Computed values

crystal  symmetry  method  heat of formation [eV per atom]  experimental value
C15H18F2O4  P2_1  r2SCAN+rVV10  -0.37  -
BaPdScS3  Cmcm  DFT-r2SCAN  -1.73  -
SrAlOsO5 (strontium aluminum osmium oxide)  C2/c  DFT-r2SCAN  -2.40  -
YZrZn3  Cmcm  DFT-r2SCAN  -0.35  -
Sr3Ca6Mg  P21/m  DFT-r2SCAN  0.02  -
PaCm2O6  Immm  DFT-r2SCAN  -3.62  -
ZnIn5 intermetallic  Cmmm  DFT-r2SCAN  0.06  -
Y2NiRh3 intermetallic  P6_3/mmc  DFT-r2SCAN  -0.65  -
C8H18Cl4Si2  P-1  r2SCAN+rVV10  -0.39  -
ZnWO3F2  Cmcm  DFT-r2SCAN  -2.42  -
CrAl3 intermetallic  I4/mmm  DFT-r2SCAN  -0.20  CrAl3 (phase not stated): formation enthalpy -12 kcal/mol (298 K)
KSr2AcSe4  P2/m  r2SCAN+rVV10  -2.20  -